Calculated properties

orthorhombic VTiO4 (space group Cmmm), -2.4% biaxial (100) strain at constant perpendicular cell length; PBE; magnetic moment: 0.17 μB per atom